First-principles data

- BaMoO4 (barium molybdate(VI)) (P2_1/m, no. 11), (001) slab, 22.4 Å slab: HLE16 electron affinity 3.13 eV